First-principles data

[PBEsol] ferruccite (BF4Na), +3.6% shear, axes [010] and [001]: electron effective mass = 0.64 m_e